DFT results

With vdW-DF-cx, we obtain for β-iron monoboride (remark: doubtful: it includes the strain energy of another functional's geometry) a ΔEf of -0.1 eV/atom. Measurements on it find a formation enthalpy of -17 kcal/mol (298 K). With MACE-MPA-0 (machine-learned potential), we obtain for WNbS2Se2 (P-6m2) (remark: doubtful: it includes the strain energy of another functional's geometry) a ΔEf of -0.8 eV/atom. With rev-vdW-DF2, we obtain for Sc2Ge2Te5 (P-3m1) a ΔEf of -0.7 eV/atom. With PBE, we obtain for rocksalt hafnium(III) nitride (Fm-3m) a ΔEf of -1.7 eV/atom. When it is measured, the formation enthalpy is -88.24 kcal/mol (cubic). With r2SCAN, we obtain for AgHgBiS3 (Cc) a ΔEf of -0.3 eV/atom. Calculations on PbCr2O4 (Ama2) with PBE+U yield a ΔEf of -1.7 eV/atom. Calculations on HfWTa2Si4 (Pm) with PBE yield a ΔEf of -0.4 eV/atom. Calculations on InGaO2 (R3m) with LDA yield a ΔEf of -1.6 eV/atom. With PBEsol, we obtain for YAlSe3 (Imma) a ΔEf of -1.2 eV/atom. Calculations on CdLaYO4 (I4mm) with PBE yield a ΔEf of -2.4 eV/atom. Calculations on InGa3O6 (Cm) with PBE (remark: doubtful: it includes the strain energy of another functional's geometry) yield a ΔEf of -1.7 eV/atom. With MACE-MPA-0 (machine-learned potential), we obtain for Hf4Mo2BN (P-3m1) a ΔEf of -0.4 eV/atom. With PET-OMat-S (machine-learned potential), we obtain for PbHgSSe (P3m1) a ΔEf of -0.3 eV/atom. With RPBE, we obtain for CaHfH6 (C2/m) a ΔEf of -0.3 eV/atom. Calculations on Pb2ZrTiO6 (P4/mmm) with PBEsol yield a ΔEf of -2.5 eV/atom. With SevenNet-l3i5 (machine-learned potential), we obtain for ZrTi6N7 (C2/m) a ΔEf of -1.7 eV/atom.